r2SCAN with HSE06 band edges run on Zn2SnSiAs4 (space group I-4), Sn vacancy, in the growth that favours it most (remark: further charges may be stable) finished: defect formation enthalpy with the Fermi energy at midgap = 2.28 eV